DFT results

GeSi3O8 [C2/m], under biaxial strain of -1% in the (100) plane
functional: GGA-PBEsol
hole mass (harmonic mean over directions): 1.267 m_e
energy relative to the unstrained cell: 2.916 meV/atom
mean in-plane stress, positive in tension: -5.283 GPa